r2SCAN predicts that Ag2MgTeSe4 (Imma, no. 74) has an electronic density of states near the Fermi level (within about 0.4 eV) of 0.273 states/eV per atom.